Calculated properties

According to r2SCAN on r2SCAN+rVV10 geometries, a P atom (bonded to 3 H, and to Si of the surface) of intact adsorbed PH3 on clean Si0.5Ge0.5(100)-p(2×2) with buckled dimers (coverage 0.82 per nm²) (remark: one random arrangement of the alloy) has a ground-state QTAIM charge of P of 1.29 e, a Bader charge on P in the core-hole state, including the charge of the hole of 0.02 e and a Bader electrons gained by the adsorbate upon core-hole creation (overestimates the charge transfer) of 0.49.
According to HISS, a Si vacancy near the interface of Hf0.5Zr0.5O2/SiO2 on (001)-oriented Si (7.2 Å into the Si from interface 1, the upper (001) face of Si against SiO2, at a site bonded to 4 Si) (remark: one site in one model; a nearby site is lower; a lower state of another sort isn't counted; the defect moves or rebonds away from this site; the same calculation in HSE06 missed its lab check) has a disproportionation energy U_eff for 2 D^q → D^(q+1) + D^(q−1), q = 0 of 0.13 eV and a disproportionation energy U_eff for 2 D^q → D^(q+1) + D^(q−1), q = -1 of 0.65 eV.